First-principles data

At the r2SCAN meta-GGA level, YNiZn in P6̄2m, no. 189 shows a theoretical density of 6.69 g/cc, an energy relative to competing phases of 12 meV per atom, a cohesive energy of 3.84 eV/atom and a DOS(E_F) of 0.75 per eV per atom.

At the r²SCAN+rVV10 level, ZnCN2 in I-42d shows a theoretical density of 3.42 g/cc, an energy relative to competing phases of -122 meV per atom and a cohesive energy of 4.90 eV/atom.

At the r2SCAN meta-GGA level, Ba₂Cd₆Sn₃ in P6̄2m, no. 189 shows a theoretical density of 6.84 g/cc, an energy relative to competing phases of 15 meV per atom, a cohesive energy of 2.25 eV/atom and a DOS(E_F) of 0.27 per eV per atom.

According to r2SCAN meta-GGA, ZrTa3C4 in I4/mmm has a theoretical density of 12.30 g/cc, an energy relative to competing phases of 17 meV per atom, a cohesive energy of 8.28 eV/atom and a DOS(E_F) of 0.29 per eV per atom.

At the r²SCAN+U level, SrCu(SO₃)₂ in C2/c, no. 15 shows a theoretical density of 3.68 g/cc and an energy relative to competing phases of 163 meV per atom.

According to r2SCAN meta-GGA, Cu₄NiS₄ in I4̄2m, no. 121 has a theoretical density of 5.00 g/cc, an energy relative to competing phases of 35 meV per atom, a cohesive energy of 3.85 eV/atom and a DOS(E_F) of 0.59 per eV per atom.

At the r²SCAN+U level, Mg₆NiO₈ in Fm3̄m, no. 225 shows a theoretical density of 3.82 g/cc and an energy relative to competing phases of -15 meV per atom.

At the r2SCAN meta-GGA level, SrCa₂Zn₂ in Cmmm, no. 65 shows a theoretical density of 3.12 g/cc, an energy relative to competing phases of 11 meV per atom, a cohesive energy of 1.97 eV/atom and a DOS(E_F) of 0.78 per eV per atom.

According to r2SCAN meta-GGA, orthorhombic TiPd martensite has a theoretical density of 8.25 g/cc, an energy relative to competing phases of 6 meV per atom, a cohesive energy of 4.94 eV/atom and a DOS(E_F) of 0.91 per eV per atom.

According to r2SCAN meta-GGA, Ca6ZrO8 in Fm-3m has a theoretical density of 3.51 g/cc, an energy relative to competing phases of 16 meV per atom and a cohesive energy of 6.06 eV/atom.

At the r²SCAN+rVV10 level, Y₄CuTe₈ in Pc, no. 7 shows a theoretical density of 6.30 g/cc, an energy relative to competing phases of 25 meV per atom, a cohesive energy of 4.47 eV/atom and a DOS(E_F) of 0.14 per eV per atom.

At the r2SCAN meta-GGA level, MnAlSn in P4/nmm, no. 129 shows a theoretical density of 6.06 g/cc, an energy relative to competing phases of 122 meV per atom, a cohesive energy of 3.45 eV/atom and a DOS(E_F) of 0.59 per eV per atom.

According to r2SCAN meta-GGA, BaLaAlO₄ in P2₁2₁2₁, no. 19 has a theoretical density of 5.83 g/cc, an energy relative to competing phases of -12 meV per atom and a cohesive energy of 6.40 eV/atom.

When LiZnAs (F-43m) is measured, the density is 4.58 g/cm³ (zincblende). According to r²SCAN+rVV10, half-Heusler LiZnAs in F4̄3m, no. 216 has a theoretical density of 4.81 g/cc, an energy relative to competing phases of -122 meV per atom and a cohesive energy of 2.73 eV/atom.

According to r2SCAN meta-GGA, LiY4Ni3 in I4/mmm has a theoretical density of 5.56 g/cc, an energy relative to competing phases of 73 meV per atom, a cohesive energy of 4.21 eV/atom and a DOS(E_F) of 0.73 per eV per atom.

According to r²SCAN+rVV10, Ca₄Au₃Sb in I4/mmm, no. 139 has a theoretical density of 7.45 g/cc, an energy relative to competing phases of 55 meV per atom, a cohesive energy of 3.77 eV/atom and a DOS(E_F) of 0.44 per eV per atom.

According to r2SCAN meta-GGA, K₂Ga₂Sb₂O₇ in P3̄, no. 147 has a theoretical density of 4.05 g/cc, an energy relative to competing phases of -29 meV per atom and a cohesive energy of 4.34 eV/atom.

At the optB86b-vdW level, TiBi₂H in R3m, no. 160 shows a theoretical density of 9.51 g/cc, an energy relative to competing phases of 64 meV per atom and a DOS(E_F) of 0.50 per eV per atom.

According to r2SCAN meta-GGA, NaGa4 in I4/mmm has a theoretical density of 5.12 g/cc, an energy relative to competing phases of -33 meV per atom, a cohesive energy of 2.67 eV/atom and a DOS(E_F) of 0.18 per eV per atom.

At the r2SCAN meta-GGA level, La₃Cu₂ in R3̄, no. 148 shows a theoretical density of 6.60 g/cc, an energy relative to competing phases of 50 meV per atom, a cohesive energy of 4.00 eV/atom and a DOS(E_F) of 1.02 per eV per atom.

At the r²SCAN+rVV10 level, TlSbP₂S₆ in P2₁, no. 4 shows a theoretical density of 3.98 g/cc, an energy relative to competing phases of -21 meV per atom and a cohesive energy of 3.46 eV/atom.

According to r2SCAN meta-GGA, CuZn₂GaSe₄ in I4̄, no. 82 has a theoretical density of 5.41 g/cc and a cohesive energy of 3.18 eV/atom.

According to r2SCAN meta-GGA, Ir4Cu in R-3m has a theoretical density of 20.08 g/cc, an energy relative to competing phases of 32 meV per atom, a cohesive energy of 6.42 eV/atom and a DOS(E_F) of 0.84 per eV per atom.

At the r2SCAN meta-GGA level, Sr₂Ti₃O₈ in C2/m, no. 12 shows a theoretical density of 4.84 g/cc, an energy relative to competing phases of 28 meV per atom and a cohesive energy of 6.50 eV/atom.

According to r2SCAN meta-GGA, Rb₈SnO₆ in P6₃cm, no. 185 has a theoretical density of 4.08 g/cc, an energy relative to competing phases of 21 meV per atom and a cohesive energy of 3.13 eV/atom.

At the r2SCAN meta-GGA level, elpasolite Cs₂KInF₆ in Fm3̄m, no. 225 shows a theoretical density of 4.47 g/cc, an energy relative to competing phases of -39 meV per atom and a cohesive energy of 4.01 eV/atom.

According to r²SCAN+U, MgMn₂(PO₄)₂ in P1̄, no. 2 has a theoretical density of 3.43 g/cc and an energy relative to competing phases of 33 meV per atom.

At the r2SCAN meta-GGA level, KPd5As3 in Cmcm shows a theoretical density of 7.84 g/cc, an energy relative to competing phases of -19 meV per atom, a cohesive energy of 3.81 eV/atom and a DOS(E_F) of 0.44 per eV per atom.

According to r²SCAN+rVV10, Na₅Nd₄Si₄O₁₆F in I4̄, no. 82 has a theoretical density of 4.65 g/cc and an energy relative to competing phases of -1 meV per atom.

According to r²SCAN+rVV10, Hf2Se3 in Cc has a theoretical density of 8.88 g/cc, an energy relative to competing phases of 15 meV per atom, a cohesive energy of 5.76 eV/atom and a DOS(E_F) of 0.42 per eV per atom.

According to r²SCAN+rVV10, NbFeGe in P-62m has a theoretical density of 8.44 g/cc, an energy relative to competing phases of 16 meV per atom, a cohesive energy of 5.62 eV/atom and a DOS(E_F) of 0.51 per eV per atom.

According to r2SCAN meta-GGA, Sc₄TiN₄ in I4/m, no. 87 has a theoretical density of 4.26 g/cc, an energy relative to competing phases of 69 meV per atom, a cohesive energy of 6.32 eV/atom and a DOS(E_F) of 0.34 per eV per atom.